{"formula": "LiPdAlSi", "sg": "F-43m", "xc": "r2SCAN, for the best-conducting or the mean polarisation", "energy ħω_pl of the lowest plasma resonance (highest-conductivity or mean polarisation) [eV]": 17.80}
{"formula": "Ba2Sr2Tl", "sg": "I4/mmm", "case": "wavelength: 555, thickness: 10", "xc": "PBEsol, for the best-conducting or the mean polarisation", "energy ħω_pl of the lowest plasma resonance (highest-conductivity or mean polarisation) [eV]": 7.09}
{"formula": "CaPtSi", "sg": "P213", "xc": "r2SCAN, for the best-conducting or the mean polarisation", "energy ħω_pl of the lowest plasma resonance (highest-conductivity or mean polarisation) [eV]": 13.37}
{"formula": "δ-TaN", "sg": "Fm-3m, no. 225", "xc": "r2SCAN, for the best-conducting or the mean polarisation", "energy ħω_pl of the lowest plasma resonance (highest-conductivity or mean polarisation) [eV]": 17.66}
{"formula": "AlLi2", "sg": "Cmcm, no. 63", "xc": "r2SCAN, for the best-conducting or the mean polarisation", "energy ħω_pl of the lowest plasma resonance (highest-conductivity or mean polarisation) [eV]": 1.42}
{"formula": "YSb3", "sg": "Pm-3m, no. 221", "xc": "r2SCAN, for the best-conducting or the mean polarisation", "energy ħω_pl of the lowest plasma resonance (highest-conductivity or mean polarisation) [eV]": 15.24}
{"formula": "Bi2YTe", "sg": "P4/nmm, no. 129", "xc": "r2SCAN+rVV10, for the best-conducting or the mean polarisation", "energy ħω_pl of the lowest plasma resonance (highest-conductivity or mean polarisation) [eV]": 15.63}
{"formula": "PdMg2", "sg": "Pnma, no. 62", "case": "wavelength: 633, thickness: 10", "xc": "PBE, for the best-conducting or the mean polarisation", "energy ħω_pl of the lowest plasma resonance (highest-conductivity or mean polarisation) [eV]": 12.41}
{"formula": "Ta2SeS3", "sg": "P-3m1, no. 164", "xc": "r2SCAN, for the best-conducting or the mean polarisation", "remark": "above a zero of ε1 at 2.61 eV that is too damped to count", "energy ħω_pl of the lowest plasma resonance (highest-conductivity or mean polarisation) [eV]": 21.44}
{"formula": "HgBa2Ge2", "sg": "Cmmm, no. 65", "xc": "r2SCAN, for the best-conducting or the mean polarisation", "remark": "above a zero of ε1 at 1.18 eV that is too damped to count", "energy ħω_pl of the lowest plasma resonance (highest-conductivity or mean polarisation) [eV]": 10.67}
{"formula": "Sn3Pt2NiMg3", "sg": "Imm2, no. 44", "xc": "r2SCAN, for the best-conducting or the mean polarisation", "remark": "above a zero of ε1 at 2.95 eV that is too damped to count", "energy ħω_pl of the lowest plasma resonance (highest-conductivity or mean polarisation) [eV]": 15.13}
{"formula": "Sn2Cu2Th", "sg": "P4/nmm, no. 129", "xc": "r2SCAN, for the best-conducting or the mean polarisation", "energy ħω_pl of the lowest plasma resonance (highest-conductivity or mean polarisation) [eV]": 13.79}
{"formula": "Cu2Li5Ge2", "sg": "P-3m1, no. 164", "xc": "r2SCAN+rVV10, for the best-conducting or the mean polarisation", "energy ħω_pl of the lowest plasma resonance (highest-conductivity or mean polarisation) [eV]": 2.46}
{"formula": "Al5Zn3Au4", "sg": "P-43m, no. 215", "xc": "r2SCAN, for the best-conducting or the mean polarisation", "energy ħω_pl of the lowest plasma resonance (highest-conductivity or mean polarisation) [eV]": 2.81}
{"formula": "Au2InGa2", "sg": "P63/mmc", "xc": "r2SCAN, for the best-conducting or the mean polarisation", "energy ħω_pl of the lowest plasma resonance (highest-conductivity or mean polarisation) [eV]": 10.89}
{"formula": "Au2Ba", "sg": "P6/mmm, no. 191", "xc": "r2SCAN, for the best-conducting or the mean polarisation", "energy ħω_pl of the lowest plasma resonance (highest-conductivity or mean polarisation) [eV]": 7.20}